First-principles data

DFT (PBE) predicts that orthorhombic MgO5Zr2 [No. 63] (-0.75% (001) biaxial strain) has an electron effective mass of 1.39 m_e.